compound & space group & system & method & N(E) within ~0.2 eV of E_F [states/eV per atom] & elastic strain energy [meV per atom] & uniaxial tensile stress (negative in compression) [GPa] \\
\hline
Cu2CdGeSe2Te2 & Fmm2 & [100] axis strained by -2.4%, remaining dimensions unchanged & BEEF-vdW & 0.066 & 4.015 & -1.922 \\